Within SevenNet-0 (machine-learned potential), ordered Hf0.5Zr0.5C (P4/mmm) is found to have an E_f of -0.93 eV/atom.

As3B3GaSb (Pmm2) was studied in MACE-MPA-0 (machine-learned potential), where its E_f equals 0.11 eV/atom.

Within DFT-PBE, CuAu-I ordered In0.5Ga0.5As is found to have an E_f of -0.26 eV/atom.

NdRbTe2 (R-3m) was studied in MACE-MPA-0 (machine-learned potential), where its E_f equals -1.44 eV/atom.

Within DFT-PBE, LiNbTeO6 (R3) is found to have an E_f of -1.84 eV/atom.

delafossite AlCuO2 (R-3m) was studied in DFT-PBEsol, where its E_f equals -2.08 eV/atom.

Co2Pd2GeSi3 (Pm) was studied in DFT-PBE, where its E_f equals -0.41 eV/atom.

Al2LuO6Y (P-3m1) was studied in optB88-vdW (remark: doubtful: it includes the strain energy of another functional's geometry), where its E_f equals -3.62 eV/atom.

HfN3NbTa (P2_1/m) was studied in PET-OMat-S (machine-learned potential), where its E_f equals -1.29 eV/atom.

Within PBE+D3(BJ), PtS6W2 (P3m1) is found to have an E_f of -0.55 eV/atom.

Within PBE+U, Fe2LiNaO4 (Imma) is found to have an E_f of -1.85 eV/atom.

CsO6Te2 (R-3m) was studied in DFT (LDA) (remark: doubtful: it includes the strain energy of another functional's geometry), where its E_f equals -1.56 eV/atom.

Co3FePd2 (P3m1) was studied in DFT-r2SCAN (remark: doubtful: it includes the strain energy of another functional's geometry), where its E_f equals 0.07 eV/atom.

Within DFT-PBEsol, GeSi2 (Cm) is found to have an E_f of 0.02 eV/atom.

PSn (P-3m1) was studied in PET-MAD-S 1.6 (machine-learned potential), where its E_f equals -0.01 eV/atom.

PbSiP2 (R3m) was studied in DFT-PBE (remark: doubtful: it includes the strain energy of another functional's geometry), where its E_f equals 0.04 eV/atom.

Cd2HgSe4Zn (P3m1) was studied in SevenNet-0 (machine-learned potential), where its E_f equals -0.53 eV/atom.

Within DFT-PBEsol, OSn2Zr (Cmmm) is found to have an E_f of -0.72 eV/atom.

AlGaN7Sc5 (Cm) was studied in DFT (LDA) (remark: doubtful: it includes the strain energy of another functional's geometry), where its E_f equals -1.95 eV/atom.

Within DFT-PBEsol, Cu2FeH6 (Fm-3m) is found to have an E_f of 0.23 eV/atom.

MoO5Re (Cc) was studied in DFT-PBE, where its E_f equals -1.71 eV/atom.

Within MACE-MPA-0 (machine-learned potential), GePbTe2 (R3m) is found to have an E_f of -0.24 eV/atom.

SnZn4SSe4 (C2/m) was studied in PET-OMat-S (machine-learned potential), where its E_f equals -0.42 eV/atom.

C3Hf2W (I4/mmm) was studied in optB86b-vdW, where its E_f equals -0.67 eV/atom.

NaSe2Y (R-3m) was studied in DFT-r2SCAN (remark: doubtful: it includes the strain energy of another functional's geometry), where its E_f equals -2.01 eV/atom.

Within DFT-PBEsol, MgInGaO4 (Imma) is found to have an E_f of -2.08 eV/atom.

H2TaNbO6 (R-3) was studied in WC, where its E_f equals -2.14 eV/atom.

Within PET-MAD-S 1.6+D3(BJ) (machine-learned potential), AlBNAs (P-6m2) is found to have an E_f of -0.35 eV/atom.

Within rVV10, GeScGaS4 (R3m) is found to have an E_f of -1.04 eV/atom.

Within PW91, ReS4Tl (I4_1/amd) (remark: doubtful: it includes the strain energy of another functional's geometry) is found to have an E_f of -0.25 eV/atom.

Within PET-OMat-S (machine-learned potential), TaAlW5Mo (R3m) is found to have an E_f of 0.01 eV/atom.

WSSe (P3m1) was studied in DFT (LDA), where its E_f equals -0.86 eV/atom.